{"formula": "chlorargyrite (silver(I) chloride)", "xc": "LDA", "electron band mass [m₀]": 0.25, "observed": "electron mass = 0.431 m_e (polaron mass, low temperature, cyclotron resonance)"}
{"formula": "ordered Mo₀.₅W₀.₅SeTe", "sg": "P6̄m2, No. 187", "case": "(1,1) superlattice", "xc": "LDA", "electron band mass [m₀]": 0.70}
{"formula": "chalcopyrite silver indium ditelluride", "xc": "PBE", "remark": "doubtful: the gap is so narrow that the bands may be inverted", "electron band mass [m₀]": 0.03}
{"formula": "CuAu-ordered GaP₀.₅As₀.₅", "xc": "PBEsol", "electron band mass [m₀]": 0.07}
{"formula": "InZnSiN₃", "sg": "Cc, No. 9", "xc": "r2SCAN+D4", "electron band mass [m₀]": 0.25}
{"formula": "ordered TiPtGe₀.₅Si₀.₅", "sg": "P4̄m2, No. 115", "xc": "WC", "remark": "doubtful", "electron band mass [m₀]": 0.56}
{"formula": "TiNiSi", "sg": "F-43m", "xc": "TASK", "electron band mass [m₀]": 0.90}
{"formula": "ordered Cd₀.₂₅Mg₀.₂₅Zn₀.₅Se₀.₅S₀.₅", "sg": "P3m1, No. 156", "case": "(4,4) superlattice", "xc": "PBEsol", "electron band mass [m₀]": 0.13}
{"formula": "strontium titanium oxide (SrTiO₃)", "sg": "P4mm, No. 99", "xc": "PBE", "electron band mass [m₀]": 0.61, "observed": "SrTiO3 (Pm-3m): electron mass = 1.3 m_e (density-of-states, degenerate n-type, Schottky barrier tunnelling)"}
{"formula": "lead dichloride (PbCl₂)", "sg": "P4₂/mnm, No. 136", "xc": "PBE", "electron band mass [m₀]": 0.63}
{"formula": "Ga₆P₅As", "sg": "Cm, No. 8", "xc": "PBE", "remark": "doubtful", "electron band mass [m₀]": 0.31}
{"formula": "Al₂GaP₂As", "sg": "Imm2, No. 44", "xc": "PBE", "remark": "doubtful", "electron band mass [m₀]": 0.34}
{"formula": "ordered InMg₀.₅Zn₀.₅SiN₃", "sg": "P1, No. 1", "case": "(1,1) superlattice", "xc": "r2SCAN", "electron band mass [m₀]": 0.27}
{"formula": "ordered Rb₀.₅K₀.₅NbO₃", "sg": "Pma2, No. 28", "case": "(2,2) superlattice", "xc": "PBEsol", "remark": "doubtful", "electron band mass [m₀]": 0.45}
{"formula": "Mg3AsP", "sg": "P-3m1", "case": "2 + 2 superlattice", "xc": "PBEsol", "remark": "doubtful", "electron band mass [m₀]": 0.32}
{"formula": "CuPt-ordered Ga₀.₅Al₀.₅As", "xc": "PBE", "electron band mass [m₀]": 0.05}
{"formula": "ordered FeTe₀.₅Se₀.₅S", "sg": "Pm, No. 6", "case": "(1,1) superlattice", "xc": "PBE", "remark": "doubtful: the gap is so narrow that the bands may be inverted", "electron band mass [m₀]": 1.77}
{"formula": "ordered Cd₀.₅Hg₀.₅S", "sg": "Pmn2₁, No. 31", "xc": "PBE", "electron band mass [m₀]": 0.06}
{"formula": "NaCl-type caesium bromide", "xc": "PBE", "electron band mass [m₀]": 0.39}
{"formula": "ordered In₀.₅Al₀.₅As₀.₂₅P₀.₅Sb₀.₂₅", "sg": "Pm, No. 6", "xc": "LDA", "electron band mass [m₀]": 0.08}
{"formula": "InAl₂N₃", "sg": "Imm2, No. 44", "xc": "PBEsol", "electron band mass [m₀]": 0.22}
{"formula": "rock-salt NaCl", "sg": "Fm-3m", "xc": "PBEsol", "electron band mass [m₀]": 0.39}
{"formula": "ordered CdSe₀.₅Te₀.₅", "sg": "P4̄m2, No. 115", "xc": "PBEsol", "electron band mass [m₀]": 0.05}
{"formula": "ordered Sc₀.₅In₀.₅N", "sg": "P3m1, No. 156", "case": "(1,1) superlattice", "xc": "revPBE", "electron band mass [m₀]": 0.22}